First-principles data

We ran r2SCAN+U on Li<sub>2</sub>Mg<sub>2</sub>NiMnMo<sub>2</sub>O<sub>8</sub> [C222, no. 21] and found that its formation energy from the elements is -2.18 eV atom⁻¹.